Task: estimate the r2SCAN result for a Sn_Zr center in zirconium mononitride (Fm-3m) (rich limits set by the pure elements or spontaneous vacancies, ignoring other compounds) (remark: not checked against measurements).
Answer: heat of solution of bulk tin at the Zr-rich limit 5.95 eV and heat of solution of bulk tin at the N-rich limit 3.73 eV

Task: estimate the PBEsol on HSE06 geometries result for a Li_Ga center in wurtzite gallium(III) nitride (charge +1, spin 3/2, about Cs symmetry) (remark: a lower, rearranged state exists; the ground state is unsure).
Answer: summed spin population Σρ(Ga) 0.01 electrons, summed spin population Σρ(Li) 0.06 electrons and summed spin population Σρ(N) 2.94 electrons

Q: What does harmonic transition-state theory on optB88-vdW//rev-vdW-DF2 give for the reaction CH3CO* → CH3* + CO* on Ni-terminated δ-Ni2Si(100) (axes b < a < c) (remark: the same calculation in rev-vdW-DF2 missed its lab check on barriers)?
A: The log10 of the rate constant of the forward reaction in s⁻¹ at 200 °C is 3.7, the log10 of the rate constant of the forward reaction in s⁻¹ at 300 °C is 5.5, the log10 of the rate constant of the forward reaction in s⁻¹ at 400 °C is 6.7 and the log10 of the site-normalized backward rate constant in s⁻¹ at unit coverages, 300 °C is 0.7.

Task: estimate the r2SCAN result for interstitial O2 in a-InGaZnO with In:Ga:Zn = 2:1:3 (at a site beside a void where it rests at charge 0 as a triplet O2 molecule, with O bonded to Zn at 2.32 Å, and O bonded to Zn at 2.35 Å, Fermi level at the conduction band minimum, against O2 gas) (remark: a learned potential made the glass; not checked against measurements, and a related check on crystals missed; without dispersion; one site in one model).
Answer: defect formation energy E^f[X^q] for q = -1 0.86 eV and defect formation energy E^f[X^q] for q = -2 0.13 eV

Q: What does ωB97M-V//ωB97X-D3(BJ) give for the homogeneous gas-phase protolytic reaction between SiH2Cl2 and (CH3)2NNH2 producing SiHCl2NHN(CH3)2 and H2?
A: The Eckart-barrier tunneling enhancement factor at the highest saddle point at 100 °C is 7.5, the Eckart-barrier tunneling enhancement factor at the highest saddle point at 200 °C is 2.9, the Eckart-barrier tunneling enhancement factor at the highest saddle point at 300 °C is 2 and the Eckart-barrier tunneling enhancement factor at the highest saddle point at 400 °C is 1.6.

Q: What does PBEsol ΔSCF on r2SCAN+rVV10 geometries give for a surface Ir atom (bonded to H and 9 Ir; 1.2 Å below the adsorbate-free surface's top heavy atom) beside intact adsorbed SiHMe3 on (2×2)-O_fcc/Ir(111) at θ_O = 0.25 (coverage 0.98 per nm²) (remark: its lab check passed, but had no case like this; at best metastable, as a reacted form is lower)?
A: The Ir 4f7/2 XPS peak position on a Fermi-referenced binding-energy scale calibrated with one measured line is 60.47 eV and the binding energy offset of the iridium 4f7/2 photoemission peak from the substrate's own peak is -0.34 eV.

Q: What does rev-vdW-DF2 give for Al4 adsorbed on single-layer 1T-PtSe2 (unreacted with the surface) (remark: the same calculation in r2SCAN+rVV10 missed its lab check; rests on an intact structure that is metastable against reacting with the surface; the flat form isn't level)?
A: The energy of the heaped or upright form less the flat-lying form is -0.02 eV.

Q: What does HSE06 give for tetragonal HfO2 (P42/nmc) whose cation sites are 6.25% La and 6.25% Sc and whose O sites are 3.12% vacant for charge compensation (stress-free, one quasi-random Hf28La2Sc2O62 cell) (remark: the same calculation in r2SCAN+rVV10 missed its lab check; the tetragonal cell is distorted, and is tetragonal only on average)?
A: The εr^S (static, mean) is 31.5, the smallest eigenvalue of the static εr tensor at zero strain change is 23.9, the intermediate principal static dielectric constant at constant strain is 30.1 and the largest principal static dielectric constant at fixed strain is 40.5.